tetragonal Ga2Zn2Y (100) [P4/nmm], 8.1 Å film by DFT (r2SCAN) -> mean distance to the nearest neighbour 2.622 Å, distance between the film's outermost nuclei 6.604 Å, shortest distance between two atoms 2.444 Å
monoclinic Ga3InAsSb3 (010) [Cm], 11.0 Å film by DFT (r2SCAN) -> mean distance to the nearest neighbour 2.746 Å, distance between the film's outermost nuclei 9.376 Å, shortest distance between two atoms 2.536 Å
monoclinic AlInAu3 (001) [P2_1/m], 16.1 Å film by DFT (r2SCAN) -> mean distance to the nearest neighbour 2.625 Å, distance between the film's outermost nuclei 14.61 Å, shortest distance between two atoms 2.476 Å
tetragonal GaNiZr4 (100) [I422], 10.0 Å film by DFT (r2SCAN) -> mean distance to the nearest neighbour 2.687 Å, distance between the film's outermost nuclei 8.385 Å, shortest distance between two atoms 2.572 Å